First-principles data

Formula  Case  Method  Remark  Bader charge of W (ground state) [e]  Bader charge of W (with the core hole, counting its charge) [e]  Range of the initial-state W 4f7/2 shifts over the like atoms (highest less lowest) [eV]
adsorbate-free W(110)  surface W atom (bonded to 10 W, and to Cl of the adsorbate; level with the adsorbate-free surface's top heavy atom; one of 6 alike) beside reacted SOCl2 (split into S (on W), O (on W) and 2 × Cl (on W)), coverage 0.88 × 10¹⁴ cm⁻²  r²SCAN on r²SCAN+rVV10 geometries  other products may be lower  0.10  -0.46  0.06